crystal	space group	theory	remark	E_mix (ref. Si3C2 and Ge3C2, both Cm) [meV/atom]
SiGe5C4	Cm	PET-OMAD-S (machine-learned potential)	doubtful: the cell and its end members may not have kept one structure	53.34
SiGe2C2	Cm	DFT-PBEsol	doubtful: it includes the strain energy of another functional's geometry	119.4